{"compound": "clean Pt(111)", "system": "reaction Ru(dmbd)(CO)3 → Ru(CO)3* + dmbd* (Ru(dmbd)(CO)3 = tricarbonyl(2,3-dimethylbutadiene)ruthenium), in-plane cell area 1.07 nm², pressure of the gas 10 Pa", "method": "transition-state theory on r2SCAN+rVV10", "remark": "this method missed its lab check on sticking probabilities; its electronic state is in doubt; no saddle was found; the adsorbed molecule has a nearly broken bond; the product can fall back, so it assumes a further step that takes 1 s; with estimated vibrations", "base-10 logarithm of the per-site net rate in s⁻¹ at 150 °C, assuming no competing reactions": -12.5, "base-10 logarithm of the per-site net rate in s⁻¹ at 250 °C, assuming no competing reactions": -10.1, "base-10 logarithm of the per-site net rate in s⁻¹ at 350 °C, assuming no competing reactions": -8.5, "base-10 logarithm of the per-site net rate in s⁻¹ at 450 °C, assuming no competing reactions": -7.3}
{"compound": "clean W(110)", "system": "reaction HfCp(NMe2)3 → Hf(C5H5)(NMe2)2* + NMe2* (HfCp(NMe2)3 = (cyclopentadienyl)tris(dimethylamido)hafnium) at a full inhibitor layer of methanesulfonic acid (bound by MeSO3H → CH3SO3* + ½ H2; 6.1 per nm²), less one molecule per cell,, in-plane cell area 1.48 nm², pressure of the gas 10 Pa", "method": "transition-state theory on r2SCAN+rVV10", "remark": "not checked against measurements; a lower path may exist; from a constrained structure, not a true saddle; the final products' energy is unknown; the inhibitors move aside, over an unknown barrier; with estimated vibrations", "base-10 logarithm of the per-site net rate in s⁻¹ at 150 °C, assuming no competing reactions": -69.0, "base-10 logarithm of the per-site net rate in s⁻¹ at 250 °C, assuming no competing reactions": -57.2, "base-10 logarithm of the per-site net rate in s⁻¹ at 350 °C, assuming no competing reactions": -49.1}
{"compound": "clean Cu(111)", "system": "reaction [C4H9S]* + Ru(dmbd)(CO)3 → [C4H9S]Ru(dmbd)(CO)2* + CO (Ru(dmbd)(CO)3 = tricarbonyl(2,3-dimethylbutadiene)ruthenium) at a full inhibitor layer of butanethiol (bound by BuSH → C4H9S* + ½ H2; 6.1 per nm²), less one molecule per cell,, in-plane cell area 1.48 nm², pressure of the gas 10 Pa", "method": "transition-state theory on optB88-vdW//r2SCAN+rVV10", "remark": "not checked against measurements; a higher saddle may lie on the way; a spectator ligand has slipped on or left its metal; with estimated vibrations", "base-10 logarithm of the per-site net rate in s⁻¹ at 150 °C, assuming no competing reactions": -38.8, "base-10 logarithm of the per-site net rate in s⁻¹ at 250 °C, assuming no competing reactions": -32.0, "base-10 logarithm of the per-site net rate in s⁻¹ at 350 °C, assuming no competing reactions": -27.4}
{"compound": "amorphous Si₃N₄, surface groups: 4.3 NH₂/nm² + 4.3 NH/nm²", "system": "reaction N-[C2H6ClSi]* + MoO2Cl2 → N-MoOCl2(O[C2H6ClSi])* at a full inhibitor layer of dichlorodimethylsilane (bound by SiMe2Cl2 + H* → SiC2H6Cl* + HCl; 2.6 per nm²), in-plane cell area 1.16 nm², pressure of the gas 10 Pa", "method": "transition-state theory on rev-vdW-DF2//r2SCAN+rVV10", "remark": "not checked against measurements; an unconfirmed saddle; its edge-sharing tetrahedra may be unusually reactive; one patch of a glass that a learned potential made; the slab has a lower form; with estimated vibrations", "base-10 logarithm of the per-site net rate in s⁻¹ at 250 °C, assuming no competing reactions": -17.4, "base-10 logarithm of the per-site net rate in s⁻¹ at 400 °C, assuming no competing reactions": -13.9, "base-10 logarithm of the per-site net rate in s⁻¹ at 550 °C, assuming no competing reactions": -12.2}
{"compound": "clean Mo(110)", "system": "reaction Ru(dmpd)2 → C14H21Ru* + H* (by C-H scission; Ru(dmpd)2 = bis(2,4-dimethylpentadienyl)ruthenium), in-plane cell area 1.12 nm², pressure of the gas 10 Pa", "method": "transition-state theory on rev-vdW-DF2//r2SCAN+rVV10", "remark": "this method missed its lab check on sticking probabilities; the adsorbed molecule has a nearly broken bond", "base-10 logarithm of the per-site net rate in s⁻¹ at 150 °C, assuming no competing reactions": 4.2, "base-10 logarithm of the per-site net rate in s⁻¹ at 250 °C, assuming no competing reactions": 4.1, "base-10 logarithm of the per-site net rate in s⁻¹ at 350 °C, assuming no competing reactions": 4.1, "base-10 logarithm of the per-site net rate in s⁻¹ at 450 °C, assuming no competing reactions": 4.1}
{"compound": "amorphous SiO2 with 4.1 OH per nm²", "system": "reaction O-H* + HfCl4 → O-HfCl3* + HCl at a full inhibitor layer of (3-aminopropyl)triethoxysilane (bound by APTES + H* → SiC7H18NO2* + C2H6O; 1.4 per nm²), 1.45 nm² cell, gas at 10 Pa", "method": "transition-state theory on optB88-vdW//r2SCAN+rVV10", "remark": "not checked against measurements; from a constrained structure, not a true saddle; one patch of a glass that a learned potential made; the products lie above the transition state; the slab has a lower form; with estimated vibrations", "base-10 logarithm of the per-site net rate in s⁻¹ at 150 °C, assuming no competing reactions": 4.2, "base-10 logarithm of the per-site net rate in s⁻¹ at 250 °C, assuming no competing reactions": 4.1, "base-10 logarithm of the per-site net rate in s⁻¹ at 350 °C, assuming no competing reactions": 4.0}
{"compound": "non-crystalline TiO₂ with 4.1 surface OH groups per square nanometer", "system": "reaction Ru(chd)(CO)3 → Ru(chd)(CO)2* + CO (Ru(chd)(CO)3 = tricarbonyl(1,3-cyclohexadiene)ruthenium), in-plane cell area 1.46 nm², pressure of the gas 10 Pa", "method": "transition-state theory on r2SCAN+rVV10", "remark": "this method missed its lab check on sticking probabilities; a lower path may exist; one patch of a glass that a learned potential made", "base-10 logarithm of the per-site net rate in s⁻¹ at 150 °C, assuming no competing reactions": -10.6, "base-10 logarithm of the per-site net rate in s⁻¹ at 250 °C, assuming no competing reactions": -8.8, "base-10 logarithm of the per-site net rate in s⁻¹ at 350 °C, assuming no competing reactions": -7.5, "base-10 logarithm of the per-site net rate in s⁻¹ at 450 °C, assuming no competing reactions": -6.6}
{"compound": "non-crystalline Ta₂O₅ with 4.7 surface OH groups per square nanometer", "system": "reaction O-[C3H9Si]* + Hf(NMe2)4 → O-Hf(NMe2)3* + [C3H9Si]NMe2 (Hf(NMe2)4 = tetrakis(dimethylamido)hafnium) at a full inhibitor layer of (dimethylamino)trimethylsilane (bound by SiMe3(NMe2) + H* → SiC3H9* + C2H7N; 3.9 per nm²), in-plane cell area 1.27 nm², pressure of the gas 10 Pa", "method": "transition-state theory on HSE06-D3(BJ)//r2SCAN+rVV10", "remark": "not checked against measurements; from a constrained structure, not a true saddle; one patch of a glass that a learned potential made; the final products' energy is unknown; the slab has a lower form; with estimated vibrations", "base-10 logarithm of the per-site net rate in s⁻¹ at 150 °C, assuming no competing reactions": -40.6, "base-10 logarithm of the per-site net rate in s⁻¹ at 250 °C, assuming no competing reactions": -34.1, "base-10 logarithm of the per-site net rate in s⁻¹ at 350 °C, assuming no competing reactions": -29.7}
{"compound": "clean Ru(0001)", "system": "reaction MoO2Cl2 → MoO2Cl* + Cl* at a full inhibitor layer of bis(dimethylamino)dimethylsilane (bound by SiMe2(NMe2)2 → SiC6H17N2* + ½ H2; 1.9 per nm²), in-plane cell area 1.57 nm², pressure of the gas 10 Pa", "method": "transition-state theory on r2SCAN+rVV10", "remark": "not checked against measurements; from a constrained structure, not a true saddle; the adsorbed precursor is ionized, so this holds only at about one per cell; the inhibitors move aside, over an unknown barrier; the top may be a constrained point on the way into the layer; with estimated vibrations", "base-10 logarithm of the per-site net rate in s⁻¹ at 250 °C, assuming no competing reactions": 4.2, "base-10 logarithm of the per-site net rate in s⁻¹ at 400 °C, assuming no competing reactions": 3.9, "base-10 logarithm of the per-site net rate in s⁻¹ at 550 °C, assuming no competing reactions": 3.3}
{"compound": "non-crystalline HfO₂ with 6.7 surface OH groups per square nanometer", "system": "reaction O-H* + Hf(NMe2)4 → O-Hf(NMe2)3* + HNMe2 (Hf(NMe2)4 = tetrakis(dimethylamido)hafnium) at a full inhibitor layer of ethanethiol (bound by EtSH + OH* → C2H5S* + H2O; 3.3 per nm²), less one molecule per cell,, in-plane cell area 1.19 nm², pressure of the gas 10 Pa", "method": "transition-state theory on ωB97M-V//r2SCAN+rVV10", "remark": "not checked against measurements; an unconfirmed saddle; one patch of a glass that a learned potential made; the separated products may be too high; with estimated vibrations", "base-10 logarithm of the per-site net rate in s⁻¹ at 150 °C, assuming no competing reactions": 4.1, "base-10 logarithm of the per-site net rate in s⁻¹ at 250 °C, assuming no competing reactions": 4.1, "base-10 logarithm of the per-site net rate in s⁻¹ at 350 °C, assuming no competing reactions": 4.0}
{"compound": "non-crystalline Al₂O₃ with 7.2 surface OH groups per square nanometer", "system": "reaction O-H* + MoO2Cl2 → O-MoO2Cl* + HCl at a full inhibitor layer of 1,3-diisopropylimidazol-2-ylidene (bound by IiPr → IiPr*; 0.9 per nm²), in-plane cell area 1.11 nm², pressure of the gas 10 Pa", "method": "transition-state theory on rev-vdW-DF2//r2SCAN+rVV10", "remark": "not checked against measurements; one patch of a glass that a learned potential made; the slab has a lower form; with estimated vibrations", "base-10 logarithm of the per-site net rate in s⁻¹ at 250 °C, assuming no competing reactions": 4.2, "base-10 logarithm of the per-site net rate in s⁻¹ at 400 °C, assuming no competing reactions": 4.2, "base-10 logarithm of the per-site net rate in s⁻¹ at 550 °C, assuming no competing reactions": 4.1}
{"compound": "bare TiN(100)", "system": "reaction MoO2Cl2 → MoO2Cl* + Cl* at a full inhibitor layer of thiophene (bound by thiophene → C4H3S* + ½ H2; 3.9 per nm²), less one molecule per cell,, 1.78 nm² cell, gas at 10 Pa", "method": "transition-state theory on r2SCAN+rVV10", "remark": "not checked against measurements; its electronic state is in doubt; the inhibitors move aside, over an unknown barrier; the product can fall back, so it assumes a further step that takes 1 s; with estimated vibrations", "base-10 logarithm of the per-site net rate in s⁻¹ at 250 °C, assuming no competing reactions": -2.7, "base-10 logarithm of the per-site net rate in s⁻¹ at 400 °C, assuming no competing reactions": -1.9, "base-10 logarithm of the per-site net rate in s⁻¹ at 550 °C, assuming no competing reactions": -1.3}